With r2SCAN + T-matrix, we obtain for aluminum on the hafnium site in monoclinic hafnium(IV) oxide (in the q = -1 charge state) (remark: not checked against measurements; the defect's scattering is probably a little low; a charged defect's resonance can depend on the cell's size; the host's anharmonic force constants fit less well than usual) a lowest resonance frequency of phonon scattering from scattering phase shifts, sharp and broad resonances alike of 4.5 THz.
With r2SCAN + T-matrix, we obtain for calcium on the carbon site in 4H-carborundum (4H polytype, hexagonal C site, charge state +2, Ca relaxed off-center) (remark: not checked against measurements; the defect's scattering is probably a little low; a charged defect's resonance can depend on the cell's size; rough, as its electronic state depends on the k-points) a lowest resonance frequency of phonon scattering from scattering phase shifts, sharp and broad resonances alike of 4.0 THz.
Calculations on platinum on the zinc site in wurtzite zinc monoxide (charge state 0 with 2 unpaired spins, Pt displaced off the lattice site) with HSE06 (partly with r2SCAN force constants) + T-matrix (remark: not checked against measurements; leaves out scattering by the defect's spin or reorientation) yield a lowest resonance frequency of phonon scattering from scattering phase shifts, sharp and broad resonances alike of 1.0 THz.
With HSE06 (partly with r2SCAN force constants) + T-matrix, we obtain for an interstitial copper atom in beta-gallium sesquioxide (C2/m) (in the q = +1 charge state) (remark: not checked against measurements; the defect's scattering is probably a little low; a charged defect's resonance can depend on the cell's size) a lowest resonance frequency of phonon scattering from scattering phase shifts, sharp and broad resonances alike of 1.9 THz.